* AuInO2 (R-3m), neutral In-on-Au antisite, 28-atom cell: r2SCAN meta-GGA avg. 1NN radial relaxation around the defect (+ outward, − inward) 0.096 Å, maximum host-atom displacement 0.100 Å
* Mg2Sn3ZnO6 (Pm), neutral Mg vacancy (site 2 of 2), 24-atom cell: r2SCAN+D3(BJ) avg. 1NN radial relaxation around the defect (+ outward, − inward) 0.116 Å, maximum host-atom displacement 0.430 Å